{"compound": "HfZr2N3", "space_group": "No. 71", "system": "(001) facet, 9.6 Å thick", "method": "vdW-DF-cx", "density of states within about 0.2 eV of the Fermi energy [states/eV per atom]": 0.346}
{"compound": "CdZnO2", "space_group": "R3m", "system": "Sn substituting for Cd, 14.3% Sn", "method": "DFT (r2SCAN)", "cell parameter a [angstrom]": 3.375, "unit-cell edge length c [angstrom]": 17.13, "⟨d_NN⟩ (dopant site, 4-fold coordination) [angstrom]": 2.082, "relative change in volume per atom [%]": 0.438}